DFT results

r2SCAN+rVV10 predicts that the rubidium thallium oxide RbTlO (C2/m, #12) has a formation energy from the elements of -1.11 eV per atom.
r2SCAN+rVV10 gives GaCa2SbP (P2_1/m, #11) a formation energy from the elements of -0.92 eV per atom.
r2SCAN meta-GGA predicts that NaRbTeO4 (P6_3, #173) has a formation energy from the elements of -1.46 eV per atom.
r2SCAN meta-GGA predicts that Y(CO3)2 (I-42d) has a formation energy from the elements of -1.99 eV per atom.
r2SCAN meta-GGA predicts that YMgTl (P-62m) has a formation energy from the elements of -0.45 eV per atom.
r2SCAN meta-GGA gives the Hf-Mn-Al compound HfMn8Al3 (P3m1, #156) a formation energy from the elements of -0.10 eV per atom.
r2SCAN meta-GGA predicts that the manganese cobalt boride Mn2CoB2 (Cmmm, #65) has a formation energy from the elements of -0.37 eV per atom.
r2SCAN meta-GGA gives the Mg-Zn-Al compound Mg2Zn3Al2 (C2/m, #12) a formation energy from the elements of 0.01 eV per atom.
r2SCAN meta-GGA gives Sr2CuO5C (I-42m, #121) a formation energy from the elements of -2.20 eV per atom.
r2SCAN+rVV10 gives C18H12BrN5O (P-1) a formation energy from the elements of 0.05 eV per atom.
r2SCAN meta-GGA gives V5Ru4Pt (P4/mmm) a formation energy from the elements of -0.32 eV per atom.
r2SCAN+rVV10 gives K4PI (Pnma, #62) a formation energy from the elements of -0.81 eV per atom.
r2SCAN meta-GGA gives KSrC2O6 (C2/c, #15) a formation energy from the elements of -1.96 eV per atom.
r2SCAN meta-GGA predicts that AgInO5Se (C2/c, #15) has a formation energy from the elements of -0.94 eV per atom.
r2SCAN+rVV10 gives Nb2Se3S (P-3m1) a formation energy from the elements of -1.02 eV per atom.
r2SCAN meta-GGA predicts that Mn2Pd8S (P4/mmm) has a formation energy from the elements of -0.36 eV per atom.